Calculated properties

ScInN2 (space group No. 166), under biaxial strain of -0.75% in the (0001) plane
functional: WC
volume: 11.7 Å³/atom

TlCu4S3 (space group P4/mmm)
functional: GGA-PBEsol
density of states within about 0.2 eV of the Fermi level: 0.439 states/eV per atom

LuTaPtZn (space group P4mm)
functional: GGA-PBEsol
energy of formation: -0.40 eV/atom

WMoO6 (space group No. 99)
functional: DFT-LDA
volume: 13.6 Å³/atom

IrCo3GeSi3 (space group No. 146), 1.5 GPa
functional: GGA-PBEsol
remark: without LO-TO splitting
top optical phonon: 414 cm-1

InB2P3 (space group R3), +2% biaxial strain in the (11-20) plane
functional: GGA-PBE
remark: doubtful: the gap is so narrow that the bands may be inverted
mean electron mass: 0.41 m_e

NaFeAsO4 (space group No. 148)
functional: PBE+U
largest spin moment on one atom: 3.790 μB

W4S5Te3 (space group No. 156)
functional: PBE+D3(BJ)
volume: 19.7 Å³/atom